crystal	space group	system	functional	remark	result
FePt3Ga(010)	No. 15	14.5 Å film	PBEsol+DMFT	-	maximum dynamically screened moment of a d shell in the paramagnetic state 2.887 μ_B; maximum instantaneous local moment of a d shell 3.021 μ_B
CaZrMn4Si4	No. 123	-	PBEsol+DMFT	-	maximum dynamically screened moment of a d shell in the paramagnetic state 2.113 μ_B; maximum instantaneous local moment of a d shell 2.700 μ_B
cubic Laves phase YCo2	Fd-3m	Lu substituting for Y, 1 in 8	PBEsol+DMFT	-	maximum dynamically screened moment of a d shell in the paramagnetic state 0.412 μ_B; maximum instantaneous local moment of a d shell 1.510 μ_B
Ru2Co3Ni2	No. 8	-	PBEsol+DMFT	-	maximum dynamically screened moment of a d shell in the paramagnetic state 0.687 μ_B; maximum instantaneous local moment of a d shell 1.594 μ_B; QP mass enhancement 1.780
CuAsO4	No. 82	-	PBEsol+DMFT	-	maximum dynamically screened moment of a d shell in the paramagnetic state 0.000 μ_B; maximum instantaneous local moment of a d shell 0.828 μ_B
YScFe2CGe2	Cm	(010) surface, 7.7 Å film	PBEsol+DMFT	-	maximum dynamically screened moment of a d shell in the paramagnetic state 0.851 μ_B; maximum instantaneous local moment of a d shell 1.903 μ_B; QP mass enhancement 1.491
PtPdNi2	-	slab cut parallel to the (11-20) plane, about 8 Å thick	PBEsol+DMFT	-	maximum dynamically screened moment of a d shell in the paramagnetic state 0.784 μ_B; maximum instantaneous local moment of a d shell 1.051 μ_B; QP mass enhancement 2.538
Fe3Pt6MnNi2	No. 12	-	PBEsol+DMFT	not the ground state	maximum dynamically screened moment of a d shell in the paramagnetic state 3.804 μ_B; maximum instantaneous local moment of a d shell 3.929 μ_B
Ti2Pd2Sn	R-3m	(10-11) surface, 7.4 Å film	PBEsol+DMFT	-	maximum dynamically screened moment of a d shell in the paramagnetic state 0.963 μ_B; maximum instantaneous local moment of a d shell 1.854 μ_B; QP mass enhancement 1.823
Sr2LaFe3O9	No. 164	neutral vacant Fe site (site 1 of 2), 45-atom cell	PBEsol+DMFT	-	maximum dynamically screened moment of a d shell in the paramagnetic state 3.852 μ_B; maximum instantaneous local moment of a d shell 3.997 μ_B
Rh2WO6	P42/mnm	Cr substituting for W, 1 in 4	PBEsol+DMFT	-	maximum dynamically screened moment of a d shell in the paramagnetic state 2.605 μ_B; maximum instantaneous local moment of a d shell 2.883 μ_B
Co4Pt5Cu	No. 123	-	PBEsol+DMFT	-	maximum dynamically screened moment of a d shell in the paramagnetic state 1.482 μ_B; maximum instantaneous local moment of a d shell 1.878 μ_B